r2SCAN+rVV10 run on KIBr (I4/mmm) finished: minimum I–I interatomic distance = 2.80 Å, shortest I–Br bond length = 3.12 Å, shortest K–Br bond length = 3.26 Å
r²SCAN run on Pt2Ge5 (C2/c) finished: shortest Pt–Ge bond length = 2.50 Å
r²SCAN run on Al2CoMn (P4/mmm) finished: shortest Co–Al bond length = 2.54 Å, shortest Mn–Al bond length = 2.54 Å
r²SCAN run on NiCoZr4P2 (Pm) finished: shortest Ni–P bond length = 2.30 Å, shortest Co–P bond length = 2.34 Å, shortest Zr–Co bond length = 2.62 Å, shortest Zr–Ni bond length = 2.68 Å